Simulation summary

r2SCAN gives triclinic Cs2GeSe4 (P-1) a lattice constant a of 7.747 Å, a lattice constant b of 8.657 Å and a lattice constant c of 9.807 Å. r2SCAN gives hexagonal TaTi5 (P6/mmm) an energy of formation of 0.02 eV per atom.